{"compound": "Al-for-Ru substitution in amorphous Ru72B28", "system": "site average", "method": "PBEsol on r²SCAN geometries", "remark": "not checked against measurements; a learned potential made the glass; sites were chosen for an easy hop of the host's atom", "E_m into a neighbouring V_Ru [eV]": 0.30}